Simulation summary

r2SCAN+rVV10 gives the band of the O-H stretch of OH bonded to Hf (2 modes per cell) at the reacting site before the step O-Hf(NEtMe)(OH)2* + H2O → O-Hf(OH)3* + HNEtMe (earlier: Hf(NEtMe)4 binds at O-H and loses NEtMe as HNEtMe, then H2O replaces the grafted group's NEtMe with OH, releasing HNEtMe (twice)) on hydroxylated (101) face of α-cristobalite SiO₂ with 4.9 OH nm⁻² present as single silanols (1.6 nm² cell) (remark: not checked against measurements) an IIR per cell (E ⊥ surface) of 14 km/mol.